compound, system, method, remark, work function with the adsorbate [eV]
clean Ru(0001), "reacted TiI4 (split into I3Ti (on Ru) and I (on Ru)), surface coverage 0.99 nm⁻²", r²SCAN on r²SCAN+rVV10 geometries, other products may be lower, 3.81